Sr9Bi2Te6 in P-1, (010) surface by r2SCAN+rVV10 (remark: may be polar) -> specific surface energy 0.70 J/m^2
BaAu2SnSe4 in #20 by r²SCAN -> magnetization M 0.00 μB/atom